| crystal | space group | case | theory | remark | result | experimental value |
|---|---|---|---|---|---|---|
| anatase HfO2 | I41/amd | (001) surface, 5.3 Å film | DFT (PBE) | - | surface energy γ 1.22 J m-2 | - |
| HgAg3 | Pm-3m | - | DFT (PBE) | - | V/N 18.8 Å³/atom | - |
| α-cristobalite SiO₂ | P4₁2₁2 | (001) face, 10.3 Å film | SevenNet-l3i5 (machine-learned potential) | - | surface energy γ 1.90 J m-2 | SiO2 (phase not stated): mean surface energy = 0.307 J/m² (silica) |
| AlIn5N6 | P31m | - | MACE-MPA-0+D3(BJ) (machine-learned potential) | - | E_form -0.29 eV per atom | - |
| Ni2GeSi | P21/m | (010) surface, 5.0 Å film | PW91 | - | electron work function 4.60 eV | - |
| orthorhombic SnO | Pnma | sheet, 1 layer | HSE06 hybrid DFT | - | ionization potential (IP) 5.98 eV | SnO (P4/nmm): ionisation energy = 4.65 eV (film, p-type, measured in air, photoelectron spectroscopy in air) |
| Sn4TeS3 | Pm-3m | - | PET-OMat-S (machine-learned potential) | doubtful: the cell and its end members may not have kept one structure | ΔE_mix vs. Fm-3m SnTe and Fm-3m SnS 72.64 meV/atom | - |
| TiSSe | - | sheet | DFT (PBEsol) | doubtful | CBM depth below vacuum 5.81 eV | - |